Ta2AlC (space group Cm) | PET-MAD-S 1.6 (machine-learned potential) | maximum zone-centre phonon frequency ω_max of the modelled cell 654.3 cm^-1